DFT results

WRh3 (P63/mmc) / r2SCAN / unit-cell edge length a: 5.474 angstrom / unit cell dimension c: 4.347 angstrom / mass density: 14.50 g/cm^3 / ⟨dNN⟩: 2.686 angstrom [experiment: a = 5.453, c = 4.35 Å (MgCd3 type, ordered by annealing at 1200 C, X-ray diffraction)]
CuHg₂GaTe₄ (I-4, #82) / HSE06 / volume per atom: 31.2 Å³ per atom